Calculated properties

## C2 Mo1 W1 (#25), +1.6% strain along the [010] axis, no transverse cell relaxation
r2SCAN results
average nearest-neighbor distance ⟨dNN⟩: 2.203 Å
shortest W–neighbor distance in the first coordination shell: 2.194 Å
distance from tungsten to the furthest atom in its first coordination sphere: 2.211 Å